DFT results

Within TASK on r2SCAN geometries, wurtzite CdSe (P63mc) with I on 6.25% of the Se sites (1.1×10²¹ cm⁻³) (periodic array of neutral dopants, at the undoped r2SCAN+rVV10 lattice, no spin-orbit coupling) (remark: not checked against measurements) is found to have an εF − εc for the undoped host with a jellium background at matched electron concentration of 1.375 eV. Within r2SCAN, BP (F-43m) with Sn on 3.12% of the B sites (1.3×10²¹ cm⁻³) (periodic array of neutral dopants, at the undoped r2SCAN lattice, no spin-orbit coupling) (remark: not checked against measurements) is found to have an εF − εc for the undoped host with a jellium background at matched electron concentration of 0.305 eV. Cl-doped wurtzite CdSe (P6₃mc) with Cl on 2.78% of the Se sites (4.9×10²⁰ cm⁻³) (non-SOC calculation, ordered array of charge-neutral dopants, undoped r2SCAN+rVV10 cell parameters) was studied in TASK on r2SCAN geometries (remark: not checked against measurements), where its EF − EC equals 0.935 eV. Within r2SCAN, cubic SrTiO3 (Pm-3m) doped with Nb on 6.25% of the Ti sites (1.0×10²¹ cm⁻³) (periodic dopants in the neutral charge state, lattice vectors of the r2SCAN-relaxed undoped host, spin-orbit effects omitted) (remark: not checked against measurements; forms that distort the whole host were lower) is found to have an EF − EC of 0.159 eV. Within TASK on r2SCAN geometries, 4H-SiC (P63mc) with Sb on 0.781% of the C sites (3.8×10²⁰ cm⁻³) (periodic array of neutral dopants, site beside 4 Si (hexagonal), at the undoped r2SCAN lattice, site symmetry 3m, no spin-orbit coupling) (remark: not checked against measurements; another form is close in energy, and other methods may prefer it) is found to have a Fermi level relative to the conduction band minimum in the rigid-band model of the undoped host with the same number of electrons of 0.245 eV and a Fermi-level density of states N(EF) for the same number of electrons in rigid host bands of 3e+21 per eV per cm³. P63mc ZnO containing 1.2×10²¹ cm⁻³ of Ge_Zn substitutional defects (2.78% of Zn sites) (regular array of uncharged dopant atoms, r2SCAN-optimized cell of the undoped host, site point group 3m, spin-orbit effects omitted) was studied in HSE06 on r2SCAN geometries (remark: not checked against measurements; another form is close in energy, and other methods may prefer it; the Fermi level is uncertain), where its EF − EC equals 1.752 eV. Within LAK on r2SCAN geometries, I-doped β-Ga2O3 (C2/m, 5.56% of O sites substituted, 3.2×10²¹ cm⁻³) (neutral dopants repeated periodically, site with 3 Ga neighbors of which 1 tetrahedral, r2SCAN lattice constants of the undoped host, SOC neglected) (remark: not checked against measurements) is found to have an EF − EC of 1.675 eV. cubic SrTiO3 (Pm-3m) with Ta/(Ta+Ti) = 3.7% (6.2×10²⁰ cm⁻³) (periodic dopants in the neutral charge state, lattice vectors of the r2SCAN-relaxed undoped host, spin-orbit effects omitted) was studied in r2SCAN (remark: not checked against measurements; forms that distort the whole host were lower), where its EF − EC equals 0.113 eV. Within TASK on r2SCAN geometries, Hf-doped InGaZnO4 (R3m, 4% of In sites, 4.9×10²⁰ cm⁻³) (Ga and Zn in separate layers, periodic neutral dopants, undoped r2SCAN lattice, site symmetry 3m, no SOC) (remark: not checked against measurements; another form is close in energy, and other methods may prefer it) is found to have an εF − εc for the undoped host with a jellium background at matched electron concentration of 0.718 eV. Within TASK on r2SCAN geometries, R3m InGaZnO4 with 11.1% of the Ga atoms replaced by P (1.4×10²¹ cm⁻³) (host crystal with unmixed Ga and Zn layers at its undoped r2SCAN lattice constants, regularly spaced neutral dopants on sites with mirror symmetry only, without spin-orbit effects) (remark: not checked against measurements; another form is close in energy, and other methods may prefer it) is found to have an EF − EC of 1.793 eV. Within r2SCAN, cubic BN (F-43m) doped with O on 1.56% of the N sites (1.3×10²¹ cm⁻³) (periodic dopants in the neutral charge state, lattice vectors of the r2SCAN-relaxed undoped host, spin-orbit effects omitted) (remark: not checked against measurements) is found to have an εF − εc for the undoped host with a jellium background at matched electron concentration of 0.481 eV. hexagonal 2H-WSe2 (P63/mmc) with Se sites 2.08% occupied by Cl (6.7×10²⁰ dopants/cm³) (layered bulk crystal, periodic neutral dopants, pristine r2SCAN+rVV10 cell, no SOC) was studied in r2SCAN on r2SCAN+rVV10 geometries (remark: not checked against measurements; the sampled k-points may miss some valleys), where its εF − εc for the undoped host with a jellium background at matched electron concentration equals 0.160 eV. Within r2SCAN, Zn2SnO4 (P4122), with 12.5% of Zn replaced by W (3.1 × 10^21 cm^-3) (dopants: neutral and periodic, site neighbors: 6 O, lattice: undoped r2SCAN, site symmetry: 2, SOC: off) (remark: not checked against measurements) is found to have an εF − εc for the undoped host with a jellium background at matched electron concentration of 1.935 eV. Within r2SCAN, AlP (space group F-43m) doped with S to 1.5×10²¹ cm⁻³ (6.25% substitution of P) (periodic dopants in the neutral charge state, lattice vectors of the r2SCAN-relaxed undoped host, spin-orbit effects omitted) (remark: not checked against measurements) is found to have an εF − εc for the undoped host with a jellium background at matched electron concentration of 0.521 eV. F-doped MgZnO2 (Pmc2₁), 3.12% F_O, 1.3×10²¹ cm⁻³ (ordered alloy, periodic array of neutral dopants, site beside 2 Mg and 2 Zn, at the undoped r2SCAN lattice, site symmetry m, no spin-orbit coupling) was studied in r2SCAN (remark: not checked against measurements; another form is close in energy, and other methods may prefer it), where its Fermi level relative to the conduction band minimum in the rigid-band model of the undoped host with the same number of electrons equals 1.096 eV and its Fermi-level density of states N(EF) for the same number of electrons in rigid host bands equals 2.3e+21 per eV per cm³. Within HSE06 on r2SCAN geometries, Zn2SnO4 (P4122), with 6.25% of Zn replaced by In (1.5 × 10^21 cm^-3) (dopants: neutral and periodic, site neighbors: 6 O, lattice: undoped r2SCAN, site symmetry: 2, SOC: off) (remark: not checked against measurements; another form is close in energy, and other methods may prefer it) is found to have an εF − εc for the undoped host with a jellium background at matched electron concentration of 1.439 eV.